crystal & symmetry & method & area of the smallest cell lattice-matched to silicon (111) to within 2% [Å²] & ε$_{misfit}$ on Si(111) (best simple lattice match) [%] \\
\hline
YFe$_{4}$Si$_{2}$ & Pnnm, orthorhombic & r²SCAN & 154 & 2.1 \\
NbMn$_{2}$Ni$_{9}$ & P4/mmm, tetragonal & r²SCAN & 205 & 7.3 \\
chalcopyrite BeSiAs$_{2}$ & - & r²SCAN & 205 & 2.1 \\